Simulation summary

A Ga atom (bonded to 5 O at 1.86 to 2.18 Å) in a-InGaZnO4 obtained at a quenching rate of 270 K ps⁻¹ (defect-free, quenched sample 5) was studied in r²SCAN with semicore states (remark: such values missed their lab check; a learned potential made the glass), where its ⁷¹Ga NMR quadrupolar coupling parameter C_Q equals 26.0 MHz.